At the r²SCAN ΔSCF on r²SCAN+rVV10 geometries level, a surface Si atom (bonded to 3 Si, and to O of the adsorbate; level with the adsorbate-free surface's top heavy atom) beside reacted butanal (turned into C4H9O (with H from the slab, on Si)) on Si(100)-(2×1), with one H on each dimer atom (coverage 0.85 per nm²) (remark: other products may be lower) shows a core-level Si 2p3/2 binding energy (from the vacuum level of the adsorbate-free surface, calibrated to one measured line) of 104.68 eV, a core-level Si 2p3/2 binding-energy shift (relative to the substrate's own line) of 0.83 eV, an initial-state part of the Si 2p3/2 shift (relative to the substrate's own line) of 0.47 eV and a final-state (screening) part of the Si 2p3/2 shift (relative to the substrate's own line) of 0.36 eV.
According to HSE06 ΔSCF on r²SCAN+rVV10 geometries, a surface Si atom (bonded to 3 O, and to O of the adsorbate; 1.6 Å below the adsorbate-free surface's top heavy atom) beside reacted Hf(OMe)4 (split into C3H9HfO3 (on O and Si) and CH3O (on Si)) on dehydrated amorphous SiO₂ with strained, exposed Si sites and 1.4 free OH/nm² (surface coverage 0.69 nm⁻²) (remark: its lab check passed, but had no case like this; one small patch, and a learned potential made the glass; the surface is metastable, as it has a lower form; other products may be lower) has a core-level Si 2p3/2 binding energy (from the vacuum level of the adsorbate-free surface, calibrated to one measured line) of 109.75 eV and a core-level Si 2p3/2 binding-energy shift (relative to the substrate's own line) of 0.90 eV.